DFT results

1. La<sub>4</sub>IrGa<sub>12</sub> in Im-3m: r2SCAN interband imaginary permittivity ε″ at 0.5 eV 87, interband imaginary permittivity ε″ at 0.75 eV 54, interband imaginary permittivity ε″ at 1 eV 33, interband imaginary permittivity ε″ at 1.25 eV 48, interband imaginary permittivity ε″ at 1.5 eV 35, interband imaginary permittivity ε″ at 2 eV 28